DFT results

With r2SCAN+U, we obtain for rhombohedral Ac2NbVO6 (R-3, no. 148) a ΔEf of -3.25 eV per atom.